formula; system; functional; remark; result
gas-phase reaction TaH2(CH3)Cl2 + H2 → TaH3Cl2 + CH4; -; r2SCAN-D4//ωB97X-D3(BJ); the same calculation in ωB97M-V missed its lab check on transition metals' reaction enthalpies; reaction enthalpy ΔH_r (298 K) -7.6 kJ mol⁻¹
gas-phase reaction Hf(CH3O)(MeCp)2(CH3) + cyclo[OSiH2OSiH2] → Hf(OSiH2OSiH2(cyclo[C(CH3)CHCHCHCH]))(CH3O)(MeCp)(CH3); "second reactant: a molecular model of a siloxane ring of two Si; surface modeled: silica"; PBE0-D3(BJ)//ωB97X-D3(BJ); not checked against measurements; reaction enthalpy ΔH_r (298 K) -76.8 kJ mol⁻¹
gas-phase reaction Sn(NH2)Cl + NH3 → Sn(NH2)2 + HCl; -; ωB97M-V//ωB97X-D3(BJ); -; "reaction enthalpy ΔH_r (298 K) 100.1 kJ mol⁻¹; ΔG_r at 1 bar and 100 °C 102.4 kJ mol⁻¹; ΔG_r at 1 bar and 200 °C 102.6 kJ mol⁻¹; ΔG_r at 1 bar and 300 °C 102.6 kJ mol⁻¹; ΔG_r at 1 bar and 400 °C 102.4 kJ mol⁻¹"
reaction MoI4(g) + SiHCl3(g) → Mo(SiCl3)I3(g) + HI(g); -; ωB97M-V//ωB97X-D3(BJ); not checked against measurements; "reaction enthalpy ΔH_r (298 K) 79.1 kJ mol⁻¹; ΔG_r at 1 bar and 100 °C 85.7 kJ mol⁻¹; ΔG_r at 1 bar and 200 °C 88.0 kJ mol⁻¹; ΔG_r at 1 bar and 300 °C 90.3 kJ mol⁻¹; ΔG_r at 1 bar and 400 °C 92.6 kJ mol⁻¹"
the gas-phase protolysis W(CH3)6 + HBr → W(CH3)5Br + CH4; -; PBE0-D3(BJ)//ωB97X-D3(BJ); the same calculation in ωB97M-V missed its lab check on transition metals' reaction enthalpies; reaction enthalpy ΔH_r (298 K) -157.1 kJ mol⁻¹
gas-phase protolysis Cu(P(CH3)3)Cp + HCl → Cu(P(CH3)3)Cl + CpH; -; PBE0-D3(BJ)//ωB97X-D3(BJ); the same calculation in ωB97M-V missed its lab check on transition metals' reaction enthalpies; reaction enthalpy ΔH_r (298 K) -51.9 kJ mol⁻¹
the gas-phase protolysis SnCl4 + CH3C(O)OH → Sn(CH3C(O)O)Cl3 + HCl; -; ωB97M-V//ωB97X-D3(BJ); -; "reaction enthalpy ΔH_r (298 K) 20.1 kJ mol⁻¹; ΔG_r at 1 bar and 100 °C 25.5 kJ mol⁻¹; ΔG_r at 1 bar and 200 °C 27.2 kJ mol⁻¹; ΔG_r at 1 bar and 300 °C 28.8 kJ mol⁻¹; ΔG_r at 1 bar and 400 °C 30.5 kJ mol⁻¹"
gas-phase oxidative addition Ru(CH3)Cp(CO) + Cl2 → Ru(CH3)CpCl2(CO); -; ωB97M-V//ωB97X-D3(BJ); this method missed its lab check on transition metals' reaction enthalpies; "reaction enthalpy ΔH_r (298 K) -253.2 kJ mol⁻¹; ΔG_r at 1 bar and 100 °C -188.7 kJ mol⁻¹; ΔG_r at 1 bar and 200 °C -171.5 kJ mol⁻¹; ΔG_r at 1 bar and 300 °C -154.5 kJ mol⁻¹; ΔG_r at 1 bar and 400 °C -137.5 kJ mol⁻¹"
the gas-phase silylation SnCl2 + SiH2Cl2 → Sn(SiHCl2)Cl + HCl; -; ωB97M-V//ωB97X-D3(BJ); not checked against measurements; "reaction enthalpy ΔH_r (298 K) 129.7 kJ mol⁻¹; ΔG_r at 1 bar and 100 °C 133.6 kJ mol⁻¹; ΔG_r at 1 bar and 200 °C 135.4 kJ mol⁻¹; ΔG_r at 1 bar and 300 °C 137.3 kJ mol⁻¹; ΔG_r at 1 bar and 400 °C 139.2 kJ mol⁻¹"
gas-phase ligand exchange between W(CH3)Cl4 and Al(CH3)3 to form W(CH3)2Cl3 and Al(CH3)2Cl; -; CCSD(T)//ωB97X-D3(BJ); "not checked against measurements; strong spin-orbit coupling is left out"; reaction enthalpy ΔH_r (298 K) -75.3 kJ mol⁻¹
the gas-phase protolysis Ga(CH3)3 + HN(CH3)2 → Ga(N(CH3)2)(CH3)2 + CH4; -; PW6B95-D3(BJ)//ωB97X-D3(BJ); -; reaction enthalpy ΔH_r (298 K) -70.8 kJ mol⁻¹
gas-phase ligand exchange Cu(iPr-amd) + SiCl4 → CuCl + SiCl3N(C(CH3)(NCH(CH3)2))(CH(CH3)2); iPr-amd: N,N'-diisopropylacetamidinate; r2SCAN-D4//ωB97X-D3(BJ); not checked against measurements; reaction enthalpy ΔH_r (298 K) -44.5 kJ mol⁻¹